DFT results

Within Meep, on r2SCAN, Os2TaAl (No. 225) (gap: HSE06, wavelength: 365, period: 100, width: 30, height: 200) is found to have a TM transmittance of the wire-grid polarizer at 365 nm of 38 %.